DFT results

Formula  Symmetry  Case  Functional  Remark  Result
4H-carborundum  P6₃mc, hexagonal  nearest-neighbor B_Si–Sc_Si pair, 4H polytype, charge -1, spin 1/2, on the hexagonal site of Si and the quasi-cubic site of Si, about Cs symmetry, nucleus: C with 1 B at 1.74 Å and 3 Si at 1.89 Å, 2.71 Å from the atom with the most spin, mean of 2 alike  r2SCAN on HSE06 geometries  in a test radical the isotropic part was over 25% off the all-electron value  ¹³C Fermi contact term a 16.0 MHz; anisotropic ¹³C HFC A_aniso (A∥ = A_iso + 2A_aniso) 3.02 MHz
cubic carbon  Fd-3m, cubic  Zn_C, charge +1, spin 3/2, about Td symmetry, nucleus: C with 4 C at 1.53 to 1.54 Å, 2.33 Å from the atom with the most spin, mean of 12 alike  DD-PBE0 on HSE06 geometries  -  ¹³C Fermi contact term a 7.63 MHz; anisotropic ¹³C HFC A_aniso (A∥ = A_iso + 2A_aniso) 1.91 MHz; local spin population from Voronoi analysis 0.040 electrons